With r2SCAN, we obtain for an interstitial O₂ in amorphous InGaZnO_x (In:Ga:Zn = 3:1:1) (site adjoining a void, optimized at q = 0 to O₂ of spin multiplicity 3, one O with a 2.59 Å bond to In, the other with no M–O bond, ε_F at the CBM, chemical potential from O₂ gas) (remark: a learned potential made the glass; not checked against measurements, and a related check on crystals missed; without dispersion; one site in one model; in a larger cell the conduction band may take its electrons; includes a lasting rearrangement of the glass) a formation energy (charge -2) of 0.42 eV.
Calculations on the reaction Ru(tmm)(CO)3 → Ru(tmm)(CO)2* + CO* (Ru(tmm)(CO)3 = tricarbonyl(trimethylenemethane)ruthenium) at a full inhibitor layer of 3-hexyne (bound by hexyne → C6H9* + H*; 2.6 per nm²), less one molecule per cell, on pristine C54-TiSi₂(001) (1.57 nm² surface unit cell, gas-phase pressure of 10 Pa) with transition-state theory on rev-vdW-DF2//r2SCAN+rVV10 (remark: not checked against measurements; other bonds change too; the slab has a lower form; with estimated vibrations) yield a log10 of the reverse rate constant in s⁻¹ (250 °C) of 10.1.
With r2SCAN, we obtain for TiN [Fm-3m] (in tension along [111], other stresses relaxed) (remark: past the first instability in r2SCAN) a transverse strain (perpendicular to the load and to [1-10], at 32.5% tensile strain) of -3.7 %, a transverse strain (perpendicular to the load and to [1-10], at 35% tensile strain) of -3.7 %, a transverse strain (perpendicular to the load and to [1-10], at 37.5% tensile strain) of -3.8 %, a transverse strain (perpendicular to the load and to [1-10], at 40% tensile strain) of -3.8 %, a transverse strain (perpendicular to the load and to [1-10], at 42.5% tensile strain) of -4.0 % and a transverse strain (perpendicular to the load and to [1-10], at 45% tensile strain) of -4.1 %.
With PBEsol, we obtain for polar orthorhombic (Pca21) Hf0.5Zr0.5O2 with In on 12.5% of the cation sites and Nb on 12.5% of the cation sites (stress-free, one quasi-random Hf12Zr12In4Nb4O64 cell, lowest unconstrained path found for polarization reversal in 32 formula units) (remark: not checked against measurements) a switching barrier of 39.9 meV per formula unit.
With rev-vdW-DF2, we obtain for Rh_5 cluster on the clean AlN(10-10) surface (most stable configuration found, no reaction with the surface) (remark: the same calculation in r2SCAN+rVV10 missed its lab check; a larger cell may hold a lower, longer shape) a binding energy per atom against isolated adatoms (positive if bound) of 0.93 eV, an energy to detach one atom as an isolated adatom of 1.41 eV, an energy per atom relative to the bulk metal of 1.51 eV, a binding energy per atom against free atoms (positive if bound) of 4.61 eV and an energy to split into adsorbed clusters of 3 and 2 atoms of 1.17 eV.
With HSE06, we obtain for interstitial H near the interface of Al2O3 on As-terminated In0.5Ga0.5As(001) (1.6 Å into the In0.5Ga0.5As from interface 2, the lower As-terminated (001) face of In0.5Ga0.5As against Al2O3, bonded to 1 As at charge +1, bonded to 1 As at charge -1) (remark: one site in one model; not converged with the cell's size; this method missed its lab check) an effective correlation energy U (charge 0) of -0.11 eV.
With HSE06-D3(BJ)//r2SCAN+rVV10, we obtain for the etch step (*Ge)(*GeH)(*Si)Si(OH) + H2O(g) + H2O(g) → (*Ge)(*Si)Si(OH)2 + *GeH2 + H2O(g) (H2O breaking the Si-Ge dimer bond, with a second H2O as the proton's relay) on Si₀.₅Ge₀.₅(100) surface with OH on the Si atom and H on the Ge atom of every dimer, on alternating sides of the dimer row (target Si bound before the step to O at 1.66 Å, another Si at 2.36 Å and two Ge neighbours at 2.40 and 2.46 Å, 2.46 Å bond severed, in-plane cell area 1.22 nm²) (remark: r2SCAN+rVV10 missed its lab check on barriers; a higher saddle may lie on the way; one random arrangement of the alloy) an activation barrier (from the adsorbed state) of 1.12 eV, a transition-state energy (relative to the separated reactants) of -0.08 eV and a reverse barrier (from the adsorbed products) of 1.47 eV.
With r2SCAN+rVV10//rev-vdW-DF2, we obtain for the (10-11) face of ruthenium bearing a layer of surface-bound Me-amd (0.93 nm² cell, Me-amd: N,N'-dimethylacetamidinate) (remark: not checked against measurements) a mean formation energy per adsorbate (1.1 per nm², against CH4(g), NH3(g) and H2(g)) of 2.32 eV, a mean formation energy per adsorbate (2.2 per nm², against CH4(g), NH3(g) and H2(g)) of 2.49 eV and a mean formation energy per adsorbate (3.2 per nm², against CH4(g), NH3(g) and H2(g)) of 2.94 eV.
Calculations on C diffusion toward the bulk at the W(110) surface (starting at the energetically preferred surface site and ending at the preferred site in the first 2.15 Å below the surface, 1.8 C atoms/nm²) with BEEF-vdW on rescaled rev-vdW-DF2 geometries yield an overall barrier (without zero-point energy) of 2.32 eV.
With transition-state theory on rev-vdW-DF2//r2SCAN+rVV10, we obtain for tricarbonyl(trimethylenemethane)ruthenium adsorbed on Si(100)-(2×1):H with one H per dimer atom (1.18 nm² surface unit cell, gas-phase pressure of 10 Pa) (remark: not checked against measurements) a log10 of the equilibrium fractional coverage by the intact molecule, ignoring reactions (250 °C) of -10.5.
With a collision-limit estimate on ωB97M-V//PBE0-D3(BJ), we obtain for the gas-phase reaction SiCl2(py) → SiCl2 + pyridine (py: pyridine) (remark: not checked against measurements) a log10 of an upper bound on the high-pressure rate constant in s⁻¹ (200 °C) of 7.5, a log10 of an upper bound on the high-pressure rate constant in s⁻¹ (300 °C) of 9.4 and a log10 of an upper bound on the high-pressure rate constant in s⁻¹ (400 °C) of 10.7.
Calculations on an I atom (in a molecule with no bond to the surface; accepting an H bond from N) of intact adsorbed SiH2I2 on amorphous Si3N4 with 4.3 NH2 and 4.3 NH per nm² (coverage 0.86 per nm²) with r2SCAN+rVV10 (remark: one small patch, and a learned potential made the glass; the surface is metastable, as it has a lower form; partly dissociated, with a bond stretched by over 18%) yield a hydrogen-bond length from H to its acceptor (accepted from N) of 2.70 Å and a height above the adsorbate-free surface's top heavy atom of 1.6 Å.